[r²SCAN] Mn2LaSiN [Cmcm], at a temperature of 300 K: upper cut-off frequency enclosing 50% of the integrated spectral thermal conductivity κ(ω) = 65 1/cm, upper cut-off frequency enclosing 90% of the integrated spectral thermal conductivity κ(ω) = 156 1/cm
[r²SCAN] Sc2BaSb2O [P4/mmm]: plasma energy ħω_p along a = 1.4 eV, c-axis plasma frequency = 2.4 eV